formula & symmetry & method & DOS within ~0.4 eV of EF [states/eV per atom] \\
\hline
AlNiPtMg & F-43m, no. 216 & HSE06 & 0.402 \\